First-principles data

DFT (PBEsol) gives the Σ5 (310)[001] symmetric tilt coincidence-site-lattice boundary in CsCl-type RhAl with Co occupying the Al site (one solute atom per 0.84 nm²) (remark: not checked against measurements) a ΔE_seg for the lowest-energy segregation site, bulk RhAl substitutional reference (negative = attractive) of -0.32 eV.